First-principles data

Q: What does r2SCAN with spin–orbit coupling give for tetragonal BiCa4SbS [I4mm, #107] (remark: The undoped crystal's own electrons and holes change the coefficient by 10 μV/K or more up to 10¹⁸ per cm³ at 900 K, and the second set's often at heavier doping and lower temperature too. Those values hang on the gap, and on giving electrons and holes the same relaxation time. r2SCAN usually makes a gap too narrow. HSE06 gives these bands a gap of 1.03 eV)?
A: The undoped electrical conductivity over relaxation time at 600 K is 0.0010 ×10¹⁸ per Ω m s and the undoped electrical conductivity over relaxation time at 900 K is 0.029 ×10¹⁸ per Ω m s.